First-principles data

We ran rev-vdW-DF2 on C adatoms on Al-terminated D023-ZrAl3(110) (1.47 nm² cell) (remark: not checked against measurements; the surface itself rearranges; at best metastable in rev-vdW-DF2; lies above a mixture of thinner and denser layers in rev-vdW-DF2; may be far too high, as forms that rebuild the surface were set aside) and found that its adlayer formation energy per adsorbate at 8.2/nm², with gaseous CH4 and H2 as reference states is 1.88 eV.

When the reaction SiH4* + Br* → SiH3* + HBr* on Si-terminated Mo3Si(110) precovered with 7.4 Br per nm² (1.35 nm² cell) is calculated with r²SCAN+rVV10//rev-vdW-DF2 (remark: the same calculation in rev-vdW-DF2 missed its lab check on clean surfaces' barriers; the layer rearranges into a higher form than its reference, and a lower one may exist; an adsorbed state may be short-lived; the barrier may be too high, as the path starts above the reactants' lowest state; only an estimate, as no saddle converged), the reverse activation energy relative to the separately adsorbed products is 3.11 eV.

When H_i defect in amorphous Sn-Zn oxide, cation ratio Sn:Zn = 1:1 (mean over samples) is calculated with DD-PBE0 + transition-state theory with r²SCAN prefactors (remark: a learned potential made the glass; the activation energy is too high, to judge by measurements on In-Ga-Zn oxides), the activation energy of diffusion for the defect in the +1 charge state, 100–400 °C is 1.18 eV.

When the dissociation of adsorbed HCHO into adsorbed CH2 and O on Rh(111) with 1.9 preadsorbed Cp ligands per nm² (1.57 nm² cell) is calculated with optB88-vdW//rev-vdW-DF2 (remark: the same calculation in rev-vdW-DF2 missed its lab check on clean surfaces' barriers), the E_a from the adsorbed reactant is 1.08 eV and the reverse activation energy relative to the separately adsorbed products is 1.24 eV.

We ran PBEsol on the band of the O-H stretch of OH bonded to Hf and Si (one mode per cell) at the reacting site before the step Hf-O-H* + SiMe3(NMe2) → Hf-O-SiMe3* + HNMe2 (earlier: HfCl4 binds at O-H and loses Cl as HCl, then H2O replaces the grafted group's Cl with OH, releasing HCl (three times)) on (101) surface of α-cristobalite SiO2 with 4.9 Q³ silanols/nm² (1.6 nm² cell) (remark: not checked against measurements; rough, from few k-points) and found that its I_IR per cell (in-plane, x + y) is 180 km/mol.

When the Si-Si bond-breaking attack of OH⁻(aq) on the SiH(SiH3)2-SiH3 cluster model of silicon (3 further explicit waters, etchant at 1 mol/L, associative path) is calculated with LC-ωPBE-D3(BJ)/SMD//B3LYP-D4 (remark: this method missed its lab check), the Gibbs energy of activation at 25 °C taken as the largest increase from the reactants or any preceding minimum is 75.2 kJ/mol and the log10 of the reaction rate per bond in 1/s from the Eyring equation at 25 °C with 1 M etchant is -0.4.

We ran r²SCAN molecular dynamics on the recoil ejection of F from the surface of initially bare amorphous HfO2, then with 0.8 HF per nm² added (kick along the outward normal to the F atom, which has 1 F-Hf bond to the surface and lies 0.21 Å below the highest atom, 1.19 nm² cell at 0 K) (remark: not checked against measurements; the fragment may still share charge with the slab where its flight was stopped; a learned potential made the glass; from the kinematics of one elastic head-on hit from behind, so not a sputtering threshold) and found that its minimum He projectile energy E_min for the threshold recoil is 13.6 eV, its minimum Ne projectile energy E_min for the threshold recoil is 7.84 eV, its minimum Ar projectile energy E_min for the threshold recoil is 8.96 eV, its minimum Kr projectile energy E_min for the threshold recoil is 13.0 eV, its minimum Xe projectile energy E_min for the threshold recoil is 17.7 eV and its electron energy at which the maximum energy transfer T_max equals the threshold recoil energy is 63.8 keV.

When Ti-site Au in antiferrodistortive TiSrO3 (net spin 1 μB at charge -2 and 0 μB at charge -3) is calculated with DD-r²SCAN + one-dimensional multiphonon theory with HSE06 coupling (remark: one charge is never the lowest (negative U); one vibration describes it poorly; depends on the cell's size; may include a distortion of the host itself; such values missed their lab check badly, and real capture can be far faster), the direct multiphonon electron capture cross-section at room temperature, charge state -2 is 1.9e-17 cm².